Formula  Symmetry  Case  Theory  Result
TiSi5C6  R3, no. 146  -  PBEsol  mean atomic volume 11 Å3/atom
Hf2VRh9  P-3m1, no. 164  -  HISS  mean atomic volume 14 Å3/atom
Ba4Au4BiSb3  P-43m, no. 215  -  HSE06  enthalpy of formation -0.8 eV per atom
MgLa2SnO6  R-3, no. 148  under uniaxial strain of +2.4% in the [0001] direction, other dimensions fixed  HSE06  theoretical minimum direct energy gap 6.047 eV; elastic strain energy 5.308 meV atom⁻¹; uniaxial stress (tension positive) 5.364 GPa
HfNiGe  Pnma, no. 62  lattice parameters set to TiNiGe values  rSCAN  theoretical bandgap 0.0 eV
chalcopyrite MgGeSb2  -  -  PBEsol  mean atomic volume 31 Å3/atom
Ba3Hf2ZrO9  P-3m1  -  SevenNet-0 (machine-learned potential)  bulk modulus B_0 159 GPa
ordered PbGe0.5Sn0.5  R-3m, no. 166  -  LDA  average DOS within approximately ±0.2 eV of the Fermi level 0.135 states/eV per atom; shear modulus (VRH average) 21.54 GPa; Young's modulus (Voigt–Reuss–Hill average) 55.25 GPa; C11 74.18 GPa; C12 25.57 GPa; C13 26.13 GPa
copper(III) fluoride  C2/m, no. 12  -  LDA  maximum spin magnetic moment on a single atom 1.081 Bohr magnetons
Rb4MgP2  R-3m  on the lattice of Rb4CdP2  r2SCAN-L  theoretical minimum direct energy gap 0.794 eV
Pd4InGaAl4  C2/m, no. 12  under uniaxial strain of -3% in the [001] direction, other dimensions fixed  HSE06  theoretical bandgap 0.0 eV
TiV4W  F-43m  +2% biaxial strain in the (001) plane, other dimensions held  r2SCAN  average DOS within approximately ±0.2 eV of the Fermi level 1.649 states/eV per atom; elastic strain energy 14.44 meV atom⁻¹; mean in-plane normal stress in the tension-positive convention 7.662 GPa